Calculated properties

| Crystal | Space group | experiment | Functional | Remark | Result |
|---|---|---|---|---|---|
| FeMn3Te4 | C2/m | - | GGA-PBE | - | density 6.760 g/cm³; mean distance to the nearest neighbour 2.805 Å; lattice constant a 14.26 Å; lattice constant b 4.100 Å; lattice constant c 7.029 Å; β of the conventional cell 119.1 ° |
| SrPd2As2 | P4/nmm | - | GGA-PBE | - | density 7.304 g/cm³; mean distance to the nearest neighbour 2.719 Å; lattice constant a 4.486 Å; lattice constant c 10.17 Å; mean distance from the Pd site to its first shell of neighbours 2.577 Å |
| Heusler Co2MnGe | - | a = 5.743 Å (L2_1 Heusler, bulk) | GGA-PBEsol | - | density 9.024 g/cm³; mean distance to the nearest neighbour 2.448 Å; lattice constant a 5.653 Å; mean distance from the Ge site to its 8 nearest neighbours 2.448 Å |
| PbVO2Se | P4/mmm | - | GGA-PBE | - | density 7.594 g/cm³; mean distance to the nearest neighbour 2.262 Å; lattice constant a 3.955 Å; lattice constant c 5.159 Å; mean distance from the V site to its 4 nearest neighbours 1.978 Å |
| BaSnTe2 | R-3m | - | GGA-PBEsol | - | density 5.766 g/cm³; mean distance to the nearest neighbour 3.274 Å; lattice constant a 4.678 Å; lattice constant c 23.31 Å; mean distance from the Sn site to its 6 nearest neighbours 3.218 Å |
| L10 PdPt | P4/mmm | - | GGA-PBEsol | - | density 17.00 g/cm³; mean distance to the nearest neighbour 2.750 Å; lattice constant a 2.754 Å; lattice constant c 3.882 Å; mean distance from the Pd site to its 12 nearest neighbours 2.751 Å |
| WReS3Se | Cm | - | PBE+D3(BJ) | - | density 8.520 g/cm³; mean distance to the nearest neighbour 2.412 Å; lattice constant a 24.53 Å; lattice constant b 3.157 Å; lattice constant c 5.504 Å; β of the conventional cell 94.27 ° |
| WSi2C3 | P3m1 | - | GGA-PBE | - | density 6.770 g/cm³; mean distance to the nearest neighbour 1.922 Å; lattice constant a 3.105 Å; lattice constant c 16.22 Å; mean distance from the W site to its 4 nearest neighbours 2.053 Å |
| Al4PAs3 | Amm2 | - | GGA-PBEsol | - | density 3.388 g/cm³; mean distance to the nearest neighbour 2.417 Å; lattice constant a 3.982 Å; lattice constant b 7.960 Å; lattice constant c 11.25 Å; mean distance from the Al site to its 4 nearest neighbours 2.437 Å |
| BiGa2AlP4 | Pm | - | GGA-PBE | - | density 4.460 g/cm³; mean distance to the nearest neighbour 2.418 Å; lattice constant a 6.820 Å; lattice constant b 3.925 Å; lattice constant c 6.974 Å; β of the conventional cell 95.27 ° |
| ordered Cs0.5Li0.5TaO3 | Amm2 | - | GGA-PBE | - | density 7.256 g/cm³; mean distance to the nearest neighbour 2.016 Å; lattice constant a 7.983 Å; lattice constant b 5.783 Å; lattice constant c 5.926 Å; mean distance from the Cs site to its 12 nearest neighbours 2.967 Å |
| ordered MnSe0.5Te0.5 | P-6m2 | - | GGA-PBE | not the ground state | density 6.212 g/cm³; mean distance to the nearest neighbour 2.738 Å; lattice constant a 3.997 Å; lattice constant c 6.113 Å; mean distance from the Mn site to its 8 nearest neighbours 2.841 Å |